{"formula": "regular Si-O bond near the interface of HfO2/nitrided SiO2 on Si(001)", "case": "1.4 Å into the amorphous SiO2 from interface 2, the first interface of SiO2 with HfO2, total charge 0, reaction: Si-O + H2O → Si-OH + H-O", "xc": "r2SCAN", "remark": "one path at one site in one model; not checked against measurements", "TS energy referenced to the separated reactants, neutral site and gas-phase H₂O [eV]": 0.79, "final-state energy relative to the isolated neutral site and gas-phase H₂O [eV]": 0.38}
{"formula": "Si0.5Ge0.5(100)-(2×1), with one H on each dimer atom", "case": "etch step F2(g) → 2 F (together on its neighbour Si), with the surface's Ge-Si and Si-H parted, and Ge-H formed (the first reaction of F2 near the Ge-Si dimer bond of (*Si)2(*SiH)GeH), at a site where one Ge atom starts bonded to H at 1.54, Si at 2.40, Si at 2.41, Si at 2.44 Å, 1.22 nm² cell", "xc": "RPBE//r2SCAN+rVV10", "remark": "not checked against measurements; one random arrangement of the alloy; other bonds change too", "reaction energy referenced to the separated reactants [eV]": -6.62}
{"formula": "O interstitial near the amorphous HfO₂/amorphous In₂O₃ interface", "case": "distance to interface 2 = 0.3 Å, in a-HfO₂, local coordination 1 Hf + 2 O at q = +2, 3 Hf at q = -2", "xc": "TASK", "remark": "one site in one model; a metastable level in HSE06; the glass itself may hold the carrier; the same calculation in HSE06 missed its lab check", "Fermi level above the amorphous In₂O₃ VBM at which charge states +2 and +1 have equal formation energy [eV]": 0.04}
{"formula": "gas-phase ligand exchange Ni(dmap)2 + SiH(CH3)3 → NiH(dmap) + Si(CH3)3(OCH(CH2N(CH3)2)(CH3))", "case": "dmap: 1-dimethylamino-2-propoxide", "xc": "ωB97X-D3(BJ)", "molar activation entropy from infinitely separated reactants along the singlet reaction path at 1 bar and 298 K [J/(mol K)]": -192.3, "change in zero-point energy on going from the free reactants to the singlet transition state [kJ mol⁻¹]": 6.4}
{"formula": "antipolar orthorhombic (Pbca) Hf0.75Zr0.25O2 with Ti on 3.12% of the cation sites", "case": "stress-free, one quasi-random Hf23Zr8TiO64 cell", "xc": "HSE06 on r2SCAN+rVV10 geometries", "remark": "not checked against measurements", "top of the occupied states relative to that of the polar Pca2_1 phase, anion-aligned [eV]": -0.12, "lowest unoccupied level relative to that of the polar Pca21 phase, aligned at the anions [eV]": -0.03}
{"formula": "β-trisilicon tetranitride", "case": "Pd substitutional on Si, charge -1, spin 3/2, about Cs symmetry, nucleus: Si with 4 N at 1.68 to 1.75 Å, 2.96 Å from the atom with the most spin", "xc": "DD-PBE0 on HSE06 geometries", "remark": "the ground state is unsure; the isotropic part lacks core polarization", "isotropic part of the ²⁹Si hyperfine tensor [MHz]": 2.14, "axial component b of the ²⁹Si hyperfine tensor (A∥ = a + 2b) [MHz]": 0.40}
{"formula": "reaction Ru(cyclo[C(CHCH3)CHCHCHCH])* → Ru* + cyclo[C(CHCH3)CHCHCHCH]* on Ru/Si-terminated CsCl-type RuSi(110) precovered with 12.3 Si per nm²", "case": "in-plane cell area 0.97 nm²", "xc": "RPBE//rev-vdW-DF2", "remark": "the surface itself rearranges", "activation energy from the adsorbed reactant [eV]": 1.02, "Ea,rev (from separately adsorbed products) [eV]": 0.99, "difference in gas-referenced transition-state energy between the covered and clean surfaces (covered − clean) [eV]": -1.78}
{"formula": "O₂ adsorbed on GaN(101̄0) with one NH₂ on each top Ga and one H on each top N", "case": "1.01 intact molecules per nm²", "xc": "rev-vdW-DF2//r2SCAN+rVV10", "remark": "not checked against measurements", "adsorption energy E_ads (negative = exothermic) [eV]": -0.12}
{"formula": "AgCl(100)", "case": "reaction Ag* + Cl* + H(Me2amd)(g) → Ag vacancy + Ag(Me2amd)(g) + HCl(g) (Me2amd = N,N'-dimethylacetamidinate) at a top Ag atom (originally bonded to 4 Cl), surface area of 1.81 nm² per cell", "xc": "rev-vdW-DF2//r2SCAN+rVV10", "remark": "r2SCAN+rVV10 missed its lab check on which materials etch; the whole slab distorted, so it may not be the real surface", "overall reaction energy per removed atom [eV]": 3.39}
{"formula": "clean Mo(110)", "case": "surface Mo atom (bonded to 10 Mo, and to O of the adsorbate; 0.1 Å above the adsorbate-free surface's top heavy atom) beside reacted WOCl4 (split into Cl3OW (on Mo) and Cl (on Mo)), surface concentration Γ = 0.89 nm⁻²", "xc": "r2SCAN on r2SCAN+rVV10 geometries", "remark": "other products may be lower", "ground-state partial charge on Mo from Bader analysis [e]": 0.39, "final-state Bader charge of Mo, including the core-hole charge [e]": -0.07}
{"formula": "α-quartz silicon dioxide", "sg": "No. 154", "case": "Li at an interstitial site paired with a Sn substitutional on Si, charge 0, spin 1/2, about C1 symmetry, nucleus: Sn with 4 O at 1.96 to 2.11 Å, part of the defect and with the most spin", "xc": "HSE06", "remark": "the isotropic part lacks core polarization", "isotropic ¹¹⁹Sn hyperfine coupling constant A_iso [MHz]": -15490, "¹¹⁹Sn dipolar hyperfine coupling T (A∥ = a_iso + 2T) [MHz]": -212}
{"formula": "diamond cubic Si", "sg": "Fd-3m", "case": "In on Si's site next to interstitial Fe, in its lowest form at each charge", "xc": "HSE06", "defect relaxation volume for q = 0 [Å^3]": 16.5, "lowest (most negative or least positive) strain derivative of the formation energy among defect orientations, (001) biaxial tension, q = 0 [meV/%]": -136, "max. slope of formation energy vs. (001) biaxial tensile strain across orientational variants of the defect, charge 0 [meV/%]": -109, "dE_f/dε for uniaxial stress ∥ [110] (ε > 0 in tension, q = 0, min. over orientations) [meV/%]": -64, "maximum ∂E_form/∂ε over orientations, uniaxial tension along [110] with lateral relaxation, charge state 0 [meV/%]": -41}
{"formula": "amorphous oxide with a metal composition of In:Ga:Zn = 3:1:1", "case": "O atom (bonded to 4 In; 2.75 Å from the defect) at an O vacancy with one H 3.9 Å away (charge +1; as H on metal; the missing O was bonded to 1 In and 3 Zn; the metals nearest to the vacant site are Zn at 2.0 Å, Zn at 2.1 Å, Zn at 2.4 Å, In at 2.5 Å and In at 3.0 Å)", "xc": "r2SCAN", "remark": "such values missed their lab check; a learned potential made the glass; the sign means little, as η is near 1", "¹⁷O quadrupolar coupling constant C_Q [MHz]": 1.41, "asymmetry ηQ of the quadrupole coupling tensor": 0.93}
{"formula": "orthorhombic hafnium dioxide", "sg": "No. 29", "case": "N substitutional on O paired with a N substitutional on O, charge state +4, 4-fold coordinated O site, C1 symmetry", "xc": "RPBE at r2SCAN's lattice", "nitrogen–nitrogen bond distance in the defect centre [Å]": 1.135}
{"formula": "gaseous CoCp(CO)(SMe2)⁺", "case": "doublet, cation of: carbonyl(cyclopentadienyl)(dimethyl sulfide)cobalt", "xc": "ωB97X-D3(BJ)", "ZPVE [eV]": 4.706}
{"formula": "reaction AlH3(N(CH3)3)* → AlH3* + N(CH3)3* on Al-terminated RuAl(100) precovered with 2.5 (EtCp) per nm²", "case": "in-plane cell area 1.61 nm²", "xc": "RPBE//rev-vdW-DF2", "remark": "the barrier may be too high, as the path starts above the reactants' lowest state; the layer rearranges into a higher form than its reference, and a lower one may exist; the search may have missed a lower arrangement of the layer; only an estimate, as no saddle converged; the clean surface's cell may differ in width", "difference in gas-referenced transition-state energy between the covered and clean surfaces (covered − clean) [eV]": 1.35}
{"formula": "niobium metal", "case": "substitutional W impurity", "xc": "PBEsol", "remark": "this method makes the host too soft in shear; a doubtful electronic state; this method missed its lab check", "biaxial strain coefficient of the formation energy, (110) plane, tensile strain positive [meV/%]": 12, "formation energy change per unit tensile strain under [100] uniaxial stress [meV/%]": 8}
{"formula": "intermediate in the aqueous cleavage of the Si-Br bond of Si(SiH3)3-Br (a cluster model of silicon after a halogen's etch) by acid hydrolysis with H3O⁺", "case": "4 further explicit waters, etchant at 1 mol/L, associative path; at this point: adduct", "xc": "B3LYP-D4/C-PCM", "d(Si–Br) for the bond to the leaving group [Å]": 2.743, "new-bond length d(Si–O) [Å]": 1.929, "∠(new ligand–central atom–leaving group) [degrees]": 178}
{"formula": "H penetration TS at ScSi(010) (Sc-terminated)", "case": "axes c < a < b, the most weakly bound atom of an adsorbed layer of 10.3 H atoms/nm² (6 per cell), with the others left on the surface, between its most stable site on the surface and that up to 2.15 Å deep", "xc": "rev-vdW-DF2", "maximum host displacement Δr_max due to all H atoms in the cell [Å]": 0.40, "host deformation energy E_def (per cell, all H atoms combined) [eV]": 1.32}
{"formula": "SiO2 on the polar faces of 4H-SiC", "case": "C atom (bonded to 3 Si at 1.77 to 1.79 Å; 2.4 Å from the defect's centre; 1.0 Å into the 4H-SiC from the interface at the Si face (0001) of 4H-SiC) at a Si vacancy with added 2 H (charge -2; 3.4 Å into the 4H-SiC from the interface at the Si face (0001) of 4H-SiC) in a stack", "xc": "PBEsol ΔSCF on HSE06 geometries", "remark": "atoms' shifts narrowly missed their lab check; one small model of the interface", "C 1s XPS chemical shift from the mean binding energy in the defect-free 4H-SiC interior [eV]": -2.26, "initial-state component of the C 1s binding-energy shift, referenced to the average peak position inside pristine 4H-SiC [eV]": -2.34, "total minus initial-state C 1s core-level shift, both referenced to the mean line inside defect-free 4H-SiC [eV]": 0.08}
{"formula": "Pd2Al3", "sg": "P-3m1", "case": "free-standing 1.9 nm thick (10-10) film, 16 atomic layers, both faces Al-terminated", "xc": "PBEsol + non-self-consistent spin-orbit coupling on rescaled r2SCAN geometries", "N(EF) [states/(eV atom)]": 0.235}
{"formula": "amorphous La2Si2O7", "case": "reaction Si-O + CH3OH → Si-OCH3 + H-O of one molecule with one Si-O bond, at one 1.63 Å bond picked for a low transition state and for a low product, with the attacked Si bonded to 4 O, and the leaving O to 1 Si and 2 La at angles of 100° and 130° to the bond", "xc": "rev-vdW-DF2 on r2SCAN+rVV10 geometries", "remark": "the same calculation in r2SCAN+rVV10 missed its lab check on reaction energies; a learned potential made the glass; other bonds change too; the search is unsure in glasses with a metal; includes a lasting rearrangement of the glass", "net reaction energy E_rxn (reference: molecule in vacuum and empty glass matrix, negative values favorable) [eV]": -0.62}
{"formula": "Ge(111):H with one H per top Ge", "case": "etch step (*Ge)SiH2Cl + H(g) → *Ge• + SiH3Cl(g) (H• breaking the last Si-Ge back bond, from the Si side), surface area of 1.25 nm² per cell", "xc": "HSE06-D3(BJ)//r2SCAN+rVV10", "remark": "not checked against measurements", "binding energy of the reactant on the surface before reaction (negative if bound) [eV]": -0.02, "ΔE (separated reactants → separated products) [eV]": -0.89, "reaction energy with products still adsorbed, relative to the separated reactants [eV]": -1.28, "desorption energy (E_des) of the gas-phase product [eV]": 0.39}
{"formula": "Si dangling-bond defect of the Si_2O≡Si type near the interface of HfO₂ on Si(001)", "case": "0.6 Å into the Si from interface 2, the lower (001) face of Si against HfO2, total charge 0, reaction: Si• + HF → Si-F + H", "xc": "r2SCAN+rVV10", "remark": "one path at one site in one model; not checked against measurements", "total-energy change from separated reactants to separated products [eV]": -0.40}
{"formula": "oxygen-vacancy–fluorine complex near the interface of a-SiO₂-capped β-Ga₂O₃(2̄01)", "case": "1.0 Å into β-Ga₂O₃ from interface 1", "xc": "HSE06", "remark": "one site in one model", "total spin moment in charge state 0 [μ_B]": 1, "d(F–Ga), shortest bond of the F atom, q = 0 [Å]": 1.916, "IAO charge on the fluorine atom (q = 0) [e]": -0.45, "highest Hirshfeld atomic spin density, on Ga, q = 0 [μ_B]": 0.53}
{"formula": "Mn5/Ti(0001)", "case": "lowest-energy isomer identified, without surface reaction", "xc": "PBEsol", "remark": "the same calculation in r2SCAN+rVV10 missed its lab check; a larger cell may hold a lower, longer shape; rests on an intact structure that is metastable against reacting with the surface; the program warned about an electronic state; the slab's magnetism may be an artefact", "binding energy relative to separate adsorbed clusters of 3 and 2 atoms (positive if bound) [eV]": 0.56}
{"formula": "hydroxylated β-Ga2O3(010), with 5.8 terminal OH and 5.8 bridging OH per nm²", "case": "reaction O-H* + O-Ga(OH)2* → (O)2Ga(OH)* + H2O (condensation; following O-H* + GaMe3 → O-GaMe2* + CH4 and then O-GaMe2* + H2O → O-GaMe(OH)* + CH4 and then O-GaMe(OH)* + H2O → O-Ga(OH)2* + CH4; the grafted Ga is bonded to one O and one OH of the surface), 1.37 nm² cell", "xc": "HSE06-D3(BJ)//r2SCAN+rVV10", "remark": "not checked against measurements; a higher saddle may lie on the way; may be largely strain; the path ends above the lowest product, and the step's own rise may be far lower", "overall kinetic barrier for reaction and desorption (largest cumulative climb between any state and a later one) [eV]": 1.66}
{"formula": "W substituting for Cu at the (211) twin boundary in θ-CuAl2", "case": "2.71 solute atoms per nm²", "xc": "PBEsol + Landauer transport", "remark": "the same calculation in r2SCAN missed its lab check on pure metals' clean boundaries; may include another fault beside the boundary; may not be converged", "impurity-induced excess boundary resistance (resistance × area) [fΩ m²]": 0.268, "areal resistance [fΩ m²]": 1.14, "R̄ [%]": 52.8, "specific Landauer conductance (per unit area) [×10¹⁵ S/m²]": 0.4654}
{"formula": "amorphous indium zinc oxide with an atomic In:Zn ratio of 1:2", "case": "O atom (bonded to 2 In and 2 Zn at 1.98 to 2.24 Å), pristine, quenched model 6", "xc": "LAK on r2SCAN geometries", "remark": "such values missed their lab check; a learned potential made the glass", "¹⁷O quadrupolar coupling constant C_Q [MHz]": 2.23}
{"formula": "rock salt Zn0.67Mg0.33O with Si on 2.08% of the cation sites and compensating vacancies on 2.08% of the cation sites", "case": "stress-free, one quasi-random Zn30Mg16SiO48 cell", "xc": "r2SCAN", "remark": "not checked against measurements", "unit-cell parameter a [Å]": 4.238}
{"formula": "a single Co adatom on one layer of pseudomorphic Ru on Rh(111)", "xc": "r2SCAN+rVV10", "remark": "not checked against measurements; the program warned about an electronic state; the slab's magnetism may be an artefact; the added element's arrangement is assumed", "hopping barrier along the easiest diffusion direction [eV]": 0.212}
{"formula": "reaction Ni(acac)* + H* → Ni* + Hacac* on Al-terminated NiAl(100)", "case": "Hacac: acetylacetone (enol), acac: acetylacetonate", "xc": "rev-vdW-DF2", "remark": "the saddle is only one stage's, and another may be higher; DFT didn't follow the whole path; an earlier saddle may be higher", "Ni-C bond length in the transition state (breaking bond) [Å]": 2.08, "O–H distance in the transition state, forming bond [Å]": 1.30, "absolute value of the transition-state imaginary frequency, frozen slab [cm^-1]": 1314, "Q_ads^TS (Bader, net) [e]": -4.16, "ΔZPE‡ (forward) [eV]": -0.10}